First-principles data

- strontium magnesium tin silicide (SrMg<sub>2</sub>SnSi) (I4mm), (100) surface plane, film 9.2 angstroms in thickness: v2-sregTM density of electronic states g(E) within roughly 0.2 eV on either side of the Fermi level 0.399 states/eV per atom
- intermetallic Rh<sub>2</sub>Pt<sub>3</sub> (I4/mmm), (110) surface plane, film 3.9 angstroms in thickness: DFT-PBEsol (remark: doubtful) density of electronic states g(E) within roughly 0.2 eV on either side of the Fermi level 1.624 states/eV per atom